DFT results

At the r2SCAN+rVV10 level, TiPt2Se6 (C2/m, no. 12) shows a heat of formation of -0.69 eV per atom. At the LDA level, AgCuSe6 (C2/m, no. 12) (remark: doubtful: it includes the strain energy of another functional's geometry) shows a heat of formation of 0.17 eV per atom. At the r²SCAN level, MnPd5P (P4/mmm) (remark: doubtful: it includes the strain energy of another functional's geometry) shows a heat of formation of -0.53 eV per atom. According to LDA, Hf3Se2Te4 (P-3m1) has a heat of formation of -0.98 eV per atom. According to RPA@r2SCAN, KHgF3 (Pm-3m, no. 221) has a heat of formation of -2.03 eV per atom. According to r2SCAN+rVV10, NbSn2S3Se3 (R3, no. 146) has a heat of formation of -0.67 eV per atom. At the PBEsol level, Sr2Bi2S7 (Imma, no. 74) shows a heat of formation of -0.77 eV per atom. At the HSE06 level, In2Sb4O8BrCl (I4/mmm, no. 139) (remark: doubtful: it includes the strain energy of another functional's geometry) shows a heat of formation of -1.34 eV per atom.